According to r²SCAN, KC2N3 (P-6) (no spin) has an E_form of -0.24 eV/atom.

At the r²SCAN level, Sr2HgGe (Fm-3m) shows a net spin moment of 0.00 μB/atom.

According to r2SCAN+rVV10, LuAgTe2 (P-421m) has a crystal density of 7.91 g/cm3, an energy relative to competing phases of 4 meV atom⁻¹ and a cohesive energy of the solid of 4.16 eV/atom. Experimentally, LuAgTe2 (trigonal, CuScS2 type, P3m1) has a density of 8.06 g/cm³ (X-ray).

According to r2SCAN+D4, SbBr₄Cl (P1̄, triclinic) has a mean atomic volume of 35.0 Å³/atom.

At the GGA-PBE level, LaBi(BO₃)₂ (P2₁/m, monoclinic) shows a mean atomic volume of 12.5 Å³/atom.

At the r²SCAN level, MoTcRuZn (P4/nmm, tetragonal) shows a bulk modulus K of 256 GPa.

According to r2SCAN+rVV10, RbNiO2 (Pmmn) has a shear elastic modulus of 29 GPa and a tensile modulus of 76 GPa.

At the the learned potential PET-OMATPES, at its own relaxed structure and not DFT's level, Mn3Ni3GeAs2 (P3m1) shows a MLIP-relaxed volume of 14.60 Å³/atom, a ML-potential energy of formation for structures optimised with the same potential of -0.417 eV/atom and a ML-potential decomposition energy (negative if stable, all structures relaxed with the same potential) of 21 meV atom⁻¹.